- TiSiC₂ (space group P3m1), (112̄0)-oriented surface, 6.5 Å thick film: DFT-PBE (remark: doubtful: it includes the strain energy of another functional's geometry) surface energy 1.95 J/m²
- ordered NbAs₀.₇₅P₀.₂₅ (space group Cm), substitutional Se on the P site (Se(P)), 1 out of 6: DFT-PBEsol density of states within about 0.4 eV of the Fermi level 0.278 states/eV per atom
- CdZnSSe (space group P3m1), (11-20) surface, 6.0 Å film: HSE06@PBE electron affinity 3.55 eV
- PdPtS₂ (palladium platinum sulfide) (space group Pmm2), substitutional Bi on the Pt site (Bi(Pt)) (site 2 of 2), 1 out of 8: DFT-PBEsol substitution energy 0.72 eV
- ordered In₀.₅Ga₀.₅N (space group Cm), (010)-oriented surface, 5.0 Å thick film: DFT-PBEsol ionization energy 5.38 eV
- InAs (indium arsenide), (110) thin film, ~9 Å thick, outermost As replaced by Sb: HSE03 electron affinity 3.61 eV
- rhombohedral GaLaO₃ (space group R3̄c), (112̄0)-oriented surface, 5.6 Å thick film: RPBE ionization energy 5.49 eV
- Hf₃S₂Se₂Te₂ (space group C2/m): vdW-DF2 density of states within about 0.2 eV of the Fermi level 0.154 states/eV per atom
- Re₂W₂S₄TeSe₃ (space group Pm): PET-OMat-S (machine-learned potential) (remark: doubtful: it includes the strain energy of another functional's geometry) formation energy -0.38 eV per atom
- NaFeO2 (space group C2/m): DFT-PBE lattice constant a 5.368 Å, lattice constant b 3.022 Å, lattice constant c 5.682 Å
- ordered Ta₀.₅Nb₀.₅N (space group P6̄m2), (112̄0)-oriented surface, 8.9 Å thick film: DFT (LDA) (remark: doubtful: it includes the strain energy of another functional's geometry) surface energy 3.06 J/m²
- CoNi₂Si₆ (cobalt nickel silicide) (space group I4/mmm): DFT (r2SCAN) density of states within about 0.2 eV of the Fermi level 0.139 states/eV per atom
- LaYO₃ (lanthanum yttrium oxide) (space group P3̄m1): DFT (r2SCAN) lattice constant a 3.807 Å, lattice constant c 11.92 Å
- ScAuSi (space group P-62m): vdW-DF2 computed band gap 0.00 eV
- Ge₅Si (space group Imm2), (010)-oriented surface, H-terminated 18.0 Å slab: DFT-PBEsol electron affinity 3.75 eV
- Al₃P₂As (space group Pmn2₁), (100)-oriented surface, 5.9 Å thick film: DFT-PBE surface energy 0.87 J/m²